H-decorated O vacancy near the Al$_{2}$O$_{3}$ interface on the As-terminated In$_{0.5}$Ga$_{0.5}$As(001) surface, interface 1 (upper In$_{0.5}$Ga$_{0.5}$As(001), As-terminated, against Al$_{2}$O$_{3}$) + 1.0 Å into a-Al$_{2}$O$_{3}$ by r²SCAN (remark: one site in one model; one charge is only metastable; the glass itself may hold the carrier; the same calculation in HSE06 missed its lab check) -> thermodynamic charge-state transition energy (+1/0) from the valence band top of In$_{0.5}$Ga$_{0.5}$As 0.68 eV, thermodynamic charge-state transition energy (+1/-1) from the valence band top of In$_{0.5}$Ga$_{0.5}$As 0.31 eV, thermodynamic charge-state transition energy (0/-1) from the valence band top of In$_{0.5}$Ga$_{0.5}$As -0.05 eV